First-principles data

compound  system  method  remark  isotropic hyperfine parameter a for ¹⁷O [MHz]  anisotropic part b of the ¹⁷O hyperfine interaction (A∥ = a_iso + 2b) [MHz]  ¹⁷O nuclear quadrupole coupling e²Qq/h [MHz]  Voronoi spin population of the atom [electrons]
monoclinic HfO2  Mg dopant on a Hf site paired with a W dopant on a Hf site, charge +1, spin 1/2, about C1 symmetry, nucleus: O with 3 Hf at 2.03 to 2.14 Å, 2.79 Å from the atom with the most spin  DD-PBE0 on HSE06 geometries  this charge is never the stable one  -6.93  -7.06  -1.16  0.039